First-principles data

Cl2 adsorbed on bare α-quartz SiO2(0001), closed by siloxane bridges, coverage 0.70 per nm², intact by RPBE-D3//r2SCAN+rVV10 (remark: not checked against measurements) → E_ad (negative values indicate attraction to the surface) -0.19 eV